According to BEEF-vdW, α-VSr2O4 in I4/mmm, #139 has an average DOS within approximately ±0.4 eV of the Fermi level of 0.292 states/eV per atom, a spin polarization around the Fermi energy of 78.76 % and a largest local magnetic moment (spin contribution) of 0.805 Bohr magnetons.